First-principles data

Task: estimate the RPBE//r²SCAN+rVV10 result for the removal of one surface atom as GaF3(g) on GaAs(110) surface carrying 13.3 adsorbed fluorine atoms per nm², with no adsorbates beforehand (1.35 nm^2 surface supercell) (remark: not checked against measurements; a rebuilt layer, which a real surface needn't reach; an upper bound).
Answer: removal energy (at the easiest site found, with any ligands taken from the surface) 0.60 eV

Q: What does r²SCAN+rVV10 give for the removal of one surface atom as GeBr4(g) on originally bare rutile-type GeO2(110) slab with 3.7 O nm⁻² removed and 2 Br added in place of each (1.07 nm^2 surface supercell) (remark: not checked against measurements; a rebuilt layer, which a real surface needn't reach; an upper bound; sensitive to the slab's thickness; this coverage is unstable against its neighbours, or a lower structure was missed)?
A: The removal energy (at the easiest site found, with any ligands taken from the surface) is 1.07 eV.

Q: What does r²SCAN+rVV10 give for the removal of one surface atom as SiF2(g) on bare 2×2-reconstructed Si(111) containing adatoms and rest atoms, following fluorine adsorption to 1.3 × 10¹⁴ cm⁻² (1.53 nm^2 surface supercell) (remark: not checked against measurements; an upper bound)?
A: The removal energy (at the easiest site found, with any ligands taken from the surface) is 3.71 eV.

Q: What does rev-vdW-DF2//r²SCAN+rVV10 give for the removal of one surface atom as Rh(g) on initially unpassivated rhodium (100) surface with nitrogen adsorbed to an areal density of 7.0 atoms/nm² (1.15 nm^2 surface supercell) (remark: not checked against measurements; an upper bound; its electronic state is in doubt; r2SCAN+rVV10's magnetism here may be an artefact)?
A: The removal energy (at the easiest site found, with any ligands taken from the surface) is 6.76 eV.

Q: What does rev-vdW-DF2//r²SCAN+rVV10 give for the removal of one surface atom as NbO(g) on initially bare (100) surface of NbN after N→O exchange of 5.2 per nm² (0.78 nm^2 surface supercell) (remark: not checked against measurements; an upper bound; the slab may be too thin)?
A: The removal energy (at the easiest site found, with any ligands taken from the surface) is 7.39 eV.

Task: estimate the rev-vdW-DF2//r²SCAN+rVV10 result for the removal of one surface atom as Ag(g) on initially bare Ag(111), after adsorbing 1.2 H per nm² (0.86 nm² cell) (remark: not checked against measurements; an upper bound).
Answer: removal energy (at the easiest site found, with any ligands taken from the surface) 3.30 eV

Task: estimate the r²SCAN+rVV10 result for the removal of one surface atom as Co(g) on initially unpassivated cobalt (0001) surface with chlorine adsorbed to an areal density of 4.8 atoms/nm² (0.63 nm^2 surface supercell) (remark: not checked against measurements; an upper bound).
Answer: removal energy (at the easiest site found, with any ligands taken from the surface) 5.87 eV

Q: What does RPBE//r²SCAN+rVV10 give for the removal of one surface atom as Co(g) on 12.8 Br atoms nm⁻² on initially bare CoSi2(111) ending in a Si-Co-Si trilayer (1.10 nm^2 surface supercell) (remark: not checked against measurements; a rebuilt layer, which a real surface needn't reach; an upper bound)?
A: The removal energy (at the easiest site found, with any ligands taken from the surface) is 5.64 eV.

Task: estimate the RPBE//r²SCAN+rVV10 result for the removal of one surface atom as CO2(g) on diamond(100)-(2×1), with one H on each dimer atom, after adsorbing 2.0 O per nm² (1.01 nm^2 surface supercell) (remark: not checked against measurements; a rebuilt layer, which a real surface needn't reach; an upper bound).
Answer: removal energy (at the easiest site found, with any ligands taken from the surface) 0.73 eV

Q: What does r²SCAN+rVV10 give for the removal of one surface atom as TiF4(g) on anatase TiO2(001) fluorinated with 4.7 terminal F nm⁻², with 4.7 O nm⁻² each exchanged for 2 F (1.28 nm^2 surface supercell) (remark: not checked against measurements; a rebuilt layer, which a real surface needn't reach; an upper bound)?
A: The removal energy (at the easiest site found, with any ligands taken from the surface) is 3.97 eV.

Task: estimate the HSE06//r²SCAN+rVV10 result for the removal of one surface atom as H2O(g) on initially pristine α-Al2O3(1-102) with HBr adsorbed at 1.6 nm⁻² (1.22 nm^2 surface supercell) (remark: not checked against measurements; an upper bound).
Answer: removal energy (at the easiest site found, with any ligands taken from the surface) 2.66 eV

Q: What does r²SCAN+rVV10 give for the removal of one surface atom as NbBr3(g) on initially unpassivated niobium (110) surface with bromine adsorbed to an areal density of 6.5 atoms/nm² (0.92 nm^2 surface supercell) (remark: not checked against measurements; an upper bound)?
A: The removal energy (at the easiest site found, with any ligands taken from the surface) is 8.68 eV.

Task: estimate the rev-vdW-DF2//r²SCAN+rVV10 result for the removal of one surface atom as TiF4(g) on initially bare tetragonal SrTiO3(001), TiO2-ended, after adsorbing 14.9 HF per nm² (1.21 nm² cell) (remark: not checked against measurements; a rebuilt layer, which a real surface needn't reach; an upper bound).
Answer: removal energy (at the easiest site found, with any ligands taken from the surface) 2.92 eV

Q: What does rev-vdW-DF2//r²SCAN+rVV10 give for the removal of one surface atom as AuCl3(g) on initially unpassivated gold (100) surface with chlorine adsorbed to an areal density of 11.9 atoms/nm² (1.34 nm^2 surface supercell) (remark: not checked against measurements; a rebuilt layer, which a real surface needn't reach; an upper bound)?
A: The removal energy (at the easiest site found, with any ligands taken from the surface) is 2.15 eV.

Q: What does rev-vdW-DF2//r²SCAN+rVV10 give for the removal of one surface atom as ZrI(g) on ZrN(100) surface carrying 4.8 adsorbed iodine atoms per nm², with no adsorbates beforehand (0.84 nm^2 surface supercell) (remark: not checked against measurements; an upper bound)?
A: The removal energy (at the easiest site found, with any ligands taken from the surface) is 8.86 eV.

Task: estimate the HSE06//r²SCAN+rVV10 result for the removal of one surface atom as H2O(g) on rearranged amorphous SiO2 surface with free OH at an adsorbed HCl coverage of 5.5 nm⁻² (1.45 nm^2 surface supercell) (remark: not checked against measurements; a rebuilt layer, which a real surface needn't reach; an upper bound; one patch of a glass that a learned potential made).
Answer: removal energy (at the easiest site found, with any ligands taken from the surface) 1.02 eV

Q: What does r²SCAN+rVV10 give for the removal of one surface atom as GeF2(g) on Ge(111)-H surface (one H on each top Ge atom) at an adsorbed HF coverage of 1.6 per nm² (1.25 nm^2 surface supercell) (remark: not checked against measurements; a rebuilt layer, which a real surface needn't reach; an upper bound)?
A: The removal energy (at the easiest site found, with any ligands taken from the surface) is 2.84 eV.

Q: What does r²SCAN+rVV10 give for the removal of one surface atom as Si(g) on initially bare 4H-SiC(11-20), after adsorbing 7.5 O per nm² (1.07 nm² cell) (remark: not checked against measurements; a rebuilt layer, which a real surface needn't reach; an upper bound)?
A: The removal energy (at the easiest site found, with any ligands taken from the surface) is 9.30 eV.

Task: estimate the rev-vdW-DF2//r²SCAN+rVV10 result for the removal of one surface atom as TiBr4(g) on rearranged form of bare C54-TiSi2(001), after adsorbing 7.7 Br per nm² (1.57 nm² cell) (remark: not checked against measurements; a rebuilt layer, which a real surface needn't reach; an upper bound).
Answer: removal energy (at the easiest site found, with any ligands taken from the surface) 1.48 eV

Task: estimate the rev-vdW-DF2//r²SCAN+rVV10 result for the removal of one surface atom as NiO(g) on initially bare NiAl(110), after adsorbing 8.7 O per nm² (0.92 nm² cell) (remark: not checked against measurements; a rebuilt layer, which a real surface needn't reach; an upper bound).
Answer: removal energy (at the easiest site found, with any ligands taken from the surface) 8.72 eV

Task: estimate the r²SCAN+rVV10 result for the removal of one surface atom as InCl(g) on In0.5Ga0.5As(110) surface carrying 12.3 adsorbed chlorine atoms per nm², with no adsorbates beforehand (1.46 nm^2 surface supercell) (remark: not checked against measurements; a rebuilt layer, which a real surface needn't reach; an upper bound; the alloy is an ordered stand-in).
Answer: removal energy (at the easiest site found, with any ligands taken from the surface) 2.24 eV

Task: estimate the rev-vdW-DF2//r²SCAN+rVV10 result for the removal of one surface atom as LaF3(g) on initially clean hexagonal La2O3(0001) slab in which 7.5 O nm⁻² have each been replaced by 2 F (1.20 nm^2 surface supercell) (remark: not checked against measurements; a rebuilt layer, which a real surface needn't reach; an upper bound).
Answer: removal energy (at the easiest site found, with any ligands taken from the surface) 7.45 eV

Q: What does rev-vdW-DF2//r²SCAN+rVV10 give for the removal of one surface atom as ZrF4(g) on fluorinated monoclinic ZrO2(001), with 7.5 bridging F per nm², after replacing 5.6 O per nm² by 2 F each (1.07 nm² cell) (remark: not checked against measurements; an upper bound)?
A: The removal energy (at the easiest site found, with any ligands taken from the surface) is 2.70 eV.

Task: estimate the HSE06//r²SCAN+rVV10 result for the removal of one surface atom as GaCl3(g) on GaN(10-10) with one NH2 on each top Ga and one H on each top N, after 6.1 NH2 per nm² are replaced by Cl (0.99 nm^2 surface supercell) (remark: not checked against measurements; an upper bound).
Answer: removal energy (at the easiest site found, with any ligands taken from the surface) 5.21 eV

Q: What does HSE06//r²SCAN+rVV10 give for the removal of one surface atom as H2O(g) on HF/SnO2(110) (rutile, 2.3 molecules nm⁻² adsorbed on the clean surface) (1.29 nm^2 surface supercell) (remark: not checked against measurements; an upper bound; sensitive to the slab's thickness)?
A: The removal energy (at the easiest site found, with any ligands taken from the surface) is 3.47 eV.

Q: What does RPBE//r²SCAN+rVV10 give for the removal of one surface atom as HfF(g) on initially bare HfN(100), after adsorbing 29.4 F per nm² (0.81 nm² cell) (remark: not checked against measurements; a rebuilt layer, which a real surface needn't reach; an upper bound; the slab may be too thin)?
A: The removal energy (at the easiest site found, with any ligands taken from the surface) is 10.75 eV.

Task: estimate the r²SCAN+rVV10 result for the removal of one surface atom as SiF4(g) on rearranged form of amorphous Si3N4 with NH2 and NH, after adsorbing 6.9 HF per nm² (1.16 nm² cell) (remark: not checked against measurements; a rebuilt layer, which a real surface needn't reach; an upper bound; one patch of a glass that a learned potential made; the starting surface has a lower form).
Answer: removal energy (at the easiest site found, with any ligands taken from the surface) 5.27 eV

Task: estimate the r²SCAN+rVV10 result for the removal of one surface atom as Ni(g) on (010)-oriented NiSi (Pnma axes, b shortest) with 14.2 oxygen atoms per square nanometer adsorbed on its previously bare surface (1.13 nm^2 surface supercell) (remark: not checked against measurements; a rebuilt layer, which a real surface needn't reach; an upper bound; the starting surface has a lower form).
Answer: removal energy (at the easiest site found, with any ligands taken from the surface) 5.71 eV

Q: What does r²SCAN+rVV10 give for the removal of one surface atom as RuI(g) on initially unpassivated ruthenium (10-10) surface with iodine adsorbed to an areal density of 8.7 atoms/nm² (0.92 nm^2 surface supercell) (remark: not checked against measurements; an upper bound; its electronic state is in doubt; r2SCAN+rVV10's magnetism here may be an artefact)?
A: The removal energy (at the easiest site found, with any ligands taken from the surface) is 6.88 eV.

Task: estimate the HSE06//r²SCAN+rVV10 result for the removal of one surface atom as PBr3(g) on InP(110) surface carrying 16.3 adsorbed bromine atoms per nm², with no adsorbates beforehand (1.47 nm^2 surface supercell) (remark: not checked against measurements; a lower structure may exist; a rebuilt layer, which a real surface needn't reach; an upper bound).
Answer: removal energy (at the easiest site found, with any ligands taken from the surface) -0.63 eV

Task: estimate the r²SCAN+rVV10 result for the removal of one surface atom as IrO2(g) on initially unpassivated iridium (111) surface with oxygen adsorbed to an areal density of 23.6 atoms/nm² (0.76 nm^2 surface supercell) (remark: not checked against measurements; a rebuilt layer, which a real surface needn't reach; an upper bound; r2SCAN+rVV10's magnetism here may be an artefact).
Answer: removal energy (at the easiest site found, with any ligands taken from the surface) 5.41 eV

Q: What does rev-vdW-DF2//r²SCAN+rVV10 give for the removal of one surface atom as HfF4(g) on initially bare amorphous HfO2, after adsorbing 15.1 HF per nm² (1.20 nm² cell) (remark: not checked against measurements; a rebuilt layer, which a real surface needn't reach; an upper bound; one patch of a glass that a learned potential made)?
A: The removal energy (at the easiest site found, with any ligands taken from the surface) is 3.20 eV.